Ag3PO4 in C2/c, no. 15 by r2SCAN with spin–orbit coupling (remark: The undoped crystal's own electrons and holes change the coefficient by 10 μV/K or more up to 10¹⁸ per cm³ at 600 K and up to 10¹⁹ at 900 K, and the second set's often at heavier doping and lower temperature too. Those values, of which some even have their sign reversed, hang on the gap, and on giving electrons and holes the same relaxation time. r2SCAN usually makes a gap too narrow. HSE06 gives these bands a gap of 1.76 eV) → σ/τ (undoped, best-conducting axis, 600 K) 0.0067 ×10¹⁸ per Ω m s, σ/τ (undoped, best-conducting axis, 900 K) 0.14 ×10¹⁸ per Ω m s, second-highest principal conductivity over scattering time at 600 K without doping 0.0043 ×10¹⁸ per Ω m s, second-highest principal conductivity over scattering time at 900 K without doping 0.090 ×10¹⁸ per Ω m s, undoped σ/τ along the least conducting axis at 600 K 0.0030 ×10¹⁸ per Ω m s, undoped σ/τ along the least conducting axis at 900 K 0.063 ×10¹⁸ per Ω m s